Computed values

Formula; Symmetry; Case; Theory; Computed smallest direct gap [eV]
Hf1 O4 Si1; Ima2; +1% uniaxial strain along [100], other dimensions held; HSE06@PBE; 6.153